Simulation summary

Within rev-vdW-DF2//r²SCAN+rVV10, the etch step H2O2(g) → H2O (near the surface, with no covalent bond to it) + O (on the site's own Si and its neighbour H), with the surface's Si-H parted (the first reaction of H2O2 near the Si-Si back bond of (*Si)(*SiH)2SiH) on (110)-oriented silicon in which every top surface atom carries one H atom (in-plane cell area of 1.25 nm²) (remark: r2SCAN+rVV10 missed its lab check on barriers; another bond may react more easily) is found to have an activation barrier (from the adsorbed state) of 0.63 eV, a transition-state energy (relative to the separated reactants) of 0.43 eV, a reverse barrier of 4.67 eV and an overall barrier (largest rise from any state to a later one) of 0.63 eV. The etch step (*N)SiF3 + HF(g) → *NH + SiF4(g) (HF breaking the last Si-N back bond, with a neighbouring group of the surface as the proton's relay; once the site has reacted with 2 HF) on β-Si$_3$N$_4$(0001) with surface group densities of 6.0 nm⁻² for OH and 6.0 nm⁻² for NH (in-plane cell area of 1.50 nm²) was studied in HSE06-D3(BJ)//r²SCAN+rVV10 with a ωB97M-V cluster correction (remark: r2SCAN+rVV10 missed its lab check on barriers; a lower path may exist; the surface is metastable, as it has a lower form), where its activation barrier (from the adsorbed state) equals 2.06 eV, its transition-state energy (relative to the separated reactants) equals 1.50 eV and its reverse barrier (from the adsorbed products) equals 2.37 eV. The reaction N2H4(g) + C2H5* → N2H3* + C2H6(g) (exchange with a surface group; the molecule's H atom bonds to the surface group's C atom, and the rest of the molecule stays on the surface) at a surface Ga atom on otherwise bare GaN(11$\bar{2}$0) (H adsorbed on a neighbouring N atom, 1.14 nm² slab cell) was studied in r²SCAN+rVV10 (remark: not checked against measurements), where its activation barrier (from the adsorbed state) equals 1.67 eV, its transition-state energy (relative to the separated reactants) equals -0.46 eV and its reverse barrier (from the adsorbed products) equals 0.55 eV. Within RPBE//r²SCAN+rVV10, the ligand transfer F* + Al(C2H5)3 → C2H5* + AlF(C2H5)2, which hands C2H5 to a top In atom (originally bonded to 3 O and 3 F) on fluorinated bixbyite In$_2$O$_3$(111) with 3.4 F/nm² (cell area 1.78 nm²) (remark: r2SCAN+rVV10 missed its lab check on barriers; a higher saddle may lie on the way; a lower path may exist; the barrier may be largely the molecule's release from another site; the reagent may bind far more strongly at the surface's O) is found to have an activation barrier (from the adsorbed state) of 1.12 eV and an overall barrier (largest rise from any state to a later one, desorption included) of 1.12 eV. The etch step (*O)SiF3 + CF2(g) → SiF3-CF2-*O (CF2 inserting into the Si-O back bond; once the site has reacted with 2 HF) on a-SiO$_2$ (4.1 F/nm²) (pre-reaction Si–F 1.56/1.57/1.57 Å, Si–O 1.60 Å at the reacting Si, 1.60 Å bond cleaved, 1.45 nm² in-plane cell) was studied in HSE06-D3(BJ)//r²SCAN+rVV10 (remark: r2SCAN+rVV10 missed its lab check on barriers; one patch of a glass that a learned potential made; one site of one small amorphous model; the surface is metastable, as it has a lower form), where its activation barrier (from the adsorbed state) equals 0.92 eV, its transition-state energy (relative to the separated reactants) equals 0.69 eV, its reverse barrier equals 1.10 eV and its overall barrier (largest rise from any state to a later one) equals 0.92 eV. Within rev-vdW-DF2//r²SCAN+rVV10, the reaction Al(CH3)2* → AlCH3* + CH3* (decomposition of an adsorbed fragment; the group's CH3 moves to a surface Ge atom that is three or more bonds from its site, and its Al atom bonds to a surface Ge atom that is two bonds from its site) at the two atoms of one dimer (Ge-Al(CH3)2 and Ge-CH3) on otherwise clean Ge(001)-2×1 (2.56 nm² cell) (remark: r2SCAN+rVV10 missed its lab check on barriers; a state with two lone dangling bonds may have a lower, spin-polarized form) is found to have an activation barrier of 0.57 eV and a reverse barrier of 0.36 eV. The reaction B-O + HCl → B-Cl + H-O of one molecule with one B-O bond in borosilicate glass (Si$_{30}$B$_8$O$_{72}$ model, Si:B = 15:4) (reaction at the bond whose TS lies lowest of those examined) was studied in r²SCAN on r²SCAN+rVV10 geometries (remark: barely checked against measurements; the glass is a bond-switching model; probably about 0.2 eV too low, to judge by coupled cluster on molecules; the attacked bond doesn't fully break), where its activation barrier (from the molecule's lowest state beside the bond) equals 0.91 eV. Within rev-vdW-DF2 on r²SCAN+rVV10 geometries, the reaction Si-O + CH3OH → Si-OCH3 + H-O of one molecule with one Si-O bond in organosilicate glass (SiCOH) with CH3/Si = 1/3 (Si$_{30}$C$_{10}$O$_{55}$H$_{30}$ model) (reaction at the bond whose TS lies lowest of those examined) (remark: barely checked against measurements; the glass is a bond-switching model; probably about 0.2 eV too low, to judge by coupled cluster on molecules) is found to have an activation barrier (from the molecule's lowest state beside the bond) of 0.86 eV.